Computed values

- amorphous InGaZnO4, Zn atom (neighbours O at 1.87, 1.99, 1.99 and 2.07 Å; nearest metal Ga at 2.93 Å; 2.57 Å from the defect) at interstitial H (charge 0; as H on metal; nearest metals Zn at 2.0 Å, Ga at 2.5 Å, Zn at 2.6 Å, Ga at 2.8 Å and Ga at 3.2 Å): LAK on r2SCAN geometries (remark: a learned potential made the glass; the structure isn't a minimum in HSE06; this form is never the stable one in HSE06) s-orbital spin population in the atom's PAW sphere -0.003 electrons, p-orbital spin population in the atom's PAW sphere -0.003 electrons, local d spin magnetization in the PAW sphere 0.002 electrons